Task: estimate the r2SCAN result for VAlLa₃S₇ (space group No. 173) (for T = 300 K).
Answer: cutoff frequency for 50% of the phonon heat transport 38 1/cm and cutoff frequency for 90% of the phonon heat transport 117 1/cm

Q: What does r2SCAN+U give for CrPtSbO₆ (space group No. 102) (for T = 600 K)?
A: The cutoff frequency for 50% of the phonon heat transport is 92 1/cm and the cutoff frequency for 90% of the phonon heat transport is 174 1/cm.